Calculations on C substituting for O in reidite (ZrSiO4) (space group I41/a) (1 in 16) with optPBE-vdW yield a total magnetization of the cell of 2 μB and a largest on-site spin moment of 0.739 μB.
Calculations on a (001) slab of intermetallic LaRuIn4 (about 15 Å thick (on the ordered crystal's own axes), with Al for the outermost In) with HSE06 (remark: doubtful: the average over energy may be far from the value at the Fermi level itself, and can even change the other way) yield an electronic density of states near the Fermi level (within about 0.2 eV) of 0.366 states/eV per atom.
Calculations on the (100) surface of Ni7Ge2Si (space group I4/mmm) (7.2 Å film) with HSE06 (remark: doubtful: it includes the strain energy of another functional's geometry) yield a surface energy of 1.60 J/m^2.
Calculations on a (001) slab of intermetallic Ni4Au2Sn7 (about 8 Å thick (on the ordered crystal's own axes), with In for the outermost Sn) with OFR2 yield a WF of 4.48 eV.
Calculations on the sodium technetium iodide Na2TcI6 (space group R-3) with HSE06 (remark: doubtful: the cells may be in different spin or electronic states, so their differences needn't come from the stated change) yield an electronic density of states near the Fermi level (within about 0.4 eV) of 0.584 states/eV per atom.
Calculations on a (11-20) slab of barium palladium phosphide BaPdP (about 8 Å thick (on the ordered crystal's own axes), with Ca for the outermost Ba) with PBEsol yield a WF of 3.97 eV.
With GW (G₀W₀@r²SCAN), we obtain for Bi2Ge3O9 (space group P63/m) a theoretical largest energy gap near the Fermi level of 5.226 eV and a theoretical electronic gap between occupied and empty levels of 5.226 eV.
Calculations on strontium incorporated on the potassium sublattice (Sr_K) (site 1 of 2) in TlK2AsCl6 (space group R3) (1 in 6) with LDA (remark: doubtful: it includes the strain energy of another functional's geometry) yield a substitutional energy of -0.65 eV.
With HLE16, we obtain for SnIn2SiO6 (space group P31m) an average high-frequency dielectric constant of 3.401, an optical absorption threshold at 10 per micron of 3.681 eV, a reflectance (589 nm) of 10.34 %, a refractive index n (λ = 589 nm) of 1.948, a k (589 nm) of 0.000 and a refractive index n (λ = 193 nm) of 1.782.
Calculations on the calcium tin oxide Ca6Sn2O (space group Fm-3m) with TASK (remark: doubtful) yield a directionally averaged hole effective mass (harmonic mean) of 0.769 m0.
With r2SCAN, we obtain for neutral aluminum on the phosphorus site (Al_P) in zirconium aluminum phosphide Zr6Al2P (space group P31m) (54-atom cell) a mean radial shift ⟨Δr⟩ of the defect's first neighbours (negative if inward) of 0.060 angstrom and a greatest distance moved by any host atom of 0.084 angstrom.
With r²SCAN+rVV10, we obtain for Ni3GeSi(11-20) (space group P-6m2) (9.5 Å film) a WF of 5.05 eV.
With PBEsol, we obtain for the (100) surface of Sc2Mn2CSi2 (space group I4/mmm) (3.8 Å film) a WF of 3.93 eV.
Calculations on intermetallic Au2Cu3 (space group Immm) with SG4 (remark: doubtful: it includes the strain energy of another functional's geometry) yield an enthalpy of formation of -0.01 eV per atom.
With PBEsol, we obtain for Ru2GeSi(001) (space group P21) (9.5 Å film) a WF of 4.64 eV.
With WC, we obtain for zinc incorporated on the molybdenum sublattice (Zn_Mo) in molybdenum gallium carbide Mo2Ga2C (space group P63/mmc) (1 in 16) (remark: doubtful: it includes the strain energy of another functional's geometry) a substitutional energy of 1.46 eV.
With HSE06, we obtain for a (101) slab of intermetallic CuInSn (about 11 Å thick ({111} on the underlying cubic axes)) a WF of 4.22 eV.
With r2SCAN, we obtain for the (100) surface of BaNiZnAs2 (space group I-4m2) (4.1 Å film) an electronic density of states near the Fermi level (within about 0.2 eV) of 0.771 states/eV per atom.
With MACE-MPA-0 (machine-learned potential), we obtain for intermetallic Mg6Ga5Al (space group Immm) an atomic volume of 19.3 Å3/atom.
Calculations on O substituting for C in Nb2GaC MAX phase (space group P63/mmc) (1 in 8) with HSE06 yield a substitutional energy of -0.71 eV.
With r2SCAN, we obtain for a neutral vacancy on the gold sublattice (V_Au) in barium indium gold germanide BaInAuGe2 (space group I4mm) (25-atom cell) a mean radial shift ⟨Δr⟩ of the defect's first neighbours (negative if inward) of -0.113 angstrom and a greatest distance moved by any host atom of 0.161 angstrom.
With HSE06, we obtain for YPo(001) (space group Fm-3m) (12.5 Å film) a theoretical energy gap of 0.00 eV.
With TASK, we obtain for the (10-10) facet of strontium magnesium selenide SrMgSe2 (space group R-3m) (9.5 Å film) (remark: doubtful: the cells may differ in a second way, such as a distortion that only some of them made, so their differences needn't come from the stated change) an electron affinity of 1.84 eV.
With r2SCAN, we obtain for Al2Ga6As7Sb (space group Cm) a directionally averaged hole effective mass (harmonic mean) of 0.177 m0.